{"formula": "ZrCrB (zirconium chromium boride)", "sg": "P4/nmm", "xc": "r2SCAN meta-GGA", "electronic DOS at the Fermi energy [per eV per atom]": 0.58}
{"formula": "Rh18Zn11B8 (rhodium zinc boride)", "sg": "P4/mbm", "xc": "r2SCAN meta-GGA", "electronic DOS at the Fermi energy [per eV per atom]": 0.26}
{"formula": "Sc5RuZn4 intermetallic", "sg": "P4/mmm", "xc": "r2SCAN meta-GGA", "electronic DOS at the Fermi energy [per eV per atom]": 0.63}
{"formula": "Ti3Ir4Zn intermetallic", "sg": "Pmma", "xc": "r2SCAN meta-GGA", "electronic DOS at the Fermi energy [per eV per atom]": 0.76}